Cu₃MoTi₄ in P4/mmm
functional: EAM (force field)
VRH shear modulus G: 49.12 GPa
Young's modulus (Voigt–Reuss–Hill average): 130.2 GPa
C11: 157.8 GPa
C12: 108.5 GPa
C13: 109.5 GPa
C33: 147.0 GPa

AgPt₂Y in I4/mmm
functional: PET-OMAD-S (machine-learned potential)
VRH shear modulus G: 56.31 GPa
Young's modulus (Voigt–Reuss–Hill average): 149.6 GPa
C11: 191.3 GPa
C12: 106.8 GPa
C13: 126.5 GPa
C33: 215.4 GPa

Mg3Sc4Ru in P4/mmm
functional: SevenNet-l3i5 (machine-learned potential)
VRH shear modulus G: 22.10 GPa
Young's modulus (Voigt–Reuss–Hill average): 58.46 GPa
C11: 97.42 GPa
C12: 48.66 GPa
C13: 47.98 GPa
C33: 50.72 GPa

TiRb₂Br₄Cl₂ in I4/mmm
functional: PET-OMAD-S (machine-learned potential)
VRH shear modulus G: 6.97 GPa
Young's modulus (Voigt–Reuss–Hill average): 17.66 GPa
highest zone-center phonon frequency of the computed cell: 338.9 cm^-1
alloy formation enthalpy from the Fm-3m parent compounds Rb₂TiBr₆ and Rb₂TiCl₆: 1.468 meV atom⁻¹
Poisson's ratio from the Hill-averaged bulk and shear moduli: 0.268
polycrystalline P-wave velocity: 2.420 km/s